[HSE06] Sr3AsClBr2 [P4/mmm], I substituting for Br, 1 in 8: calculated largest energy gap near the Fermi level = 2.247 eV, calculated energy of the lowest unoccupied state relative to the highest occupied state = 2.247 eV
[rVV10] Ca2HgBr6 [C2/m], sheet, 3 layers (remark: doubtful): reciprocal of the direction-averaged inverse hole effective mass = 2.860 m₀
[HSE06] RuBa3N3 [No. 176], neutral Vac_N, 28-atom cell (remark: doubtful: the cells may be in different spin or electronic states, so their differences needn't come from the stated change): D(E) averaged from about 0.4 eV below to about 0.4 eV above E_F = 0.458 states/eV per atom
[rVV10] USOCl2 [No. 160] (remark: doubtful: the cell and its end members may not have kept one structure): E_mix (ref. UO2Cl2 and US2Cl2, both R-3m) = 18.23 meV atom⁻¹
[r²SCAN+D3(BJ)] Mo2WZrS8 [No. 187], As_S (site 1 of 4), 1 in 24 (remark: doubtful: the cells may differ in a second way, such as a distortion that only some of them made, so their differences needn't come from the stated change): D(E) averaged from about 0.4 eV below to about 0.4 eV above E_F = 0.184 states/eV per atom
[PET-MAD-S 1.6 (machine-learned potential)] ordered In0.75Ga0.25P0.5Sb0.5 [No. 160]: compression modulus = 54 GPa
[HSE06] BiSnNi(11-20) [No. 166], 8.5 Å film: calculated E_g = 0.00 eV
[SevenNet-0 (machine-learned potential)] Cu2CaAs2 [No. 129]: frequency of the lowest Γ-point optical mode (negative values denote imaginary frequencies) = 40.04 cm-1
[HSEsol] Ba2InPbP [P21/m], (010) surface, 4.7 Å film: calculated E_g = 0.57 eV
[SevenNet-l3i5 (machine-learned potential)] AlZn2AgSe4 [No. 121]: E_f = -0.66 eV atom⁻¹
[rVV10] Sn3TaS4Se4 [No. 10], As_S (next to 2 Sn and 1 Ta), 1 in 8: energy of substitution = 1.52 eV
[LDA] Bi2Sb4Se3Te6 [No. 1], S_Se (next to 1 Bi and 5 Sb), 1 in 6: energy of substitution = -0.11 eV